{"compound": "CoB", "space_group": "Pnma", "system": "-0.75% biaxial strain in the (001) plane", "method": "DFT-PBEsol", "largest Co–ligand distance in the first coordination shell [angstrom]": 2.107, "ε_zz (z normal to the (001) plane) [%]": 0.641}
{"compound": "Co4B3", "space_group": "C2/c", "system": "+1% uniaxial strain along [001]", "method": "DFT-PBE", "largest Co–ligand distance in the first coordination shell [angstrom]": 2.233, "average transverse strain [%]": -0.291}
{"compound": "NiCoB", "space_group": "Ima2", "system": "-1.6% biaxial strain in the (001) plane", "method": "DFT-PBEsol", "largest Co–ligand distance in the first coordination shell [angstrom]": 2.641, "ε_zz (z normal to the (001) plane) [%]": 1.601}
{"compound": "CuCo2Ru3", "space_group": "Pm", "system": "-2% uniaxial strain along [010]", "method": "DFT-PBE", "largest Co–ligand distance in the first coordination shell [angstrom]": 2.740, "average transverse strain [%]": 0.601}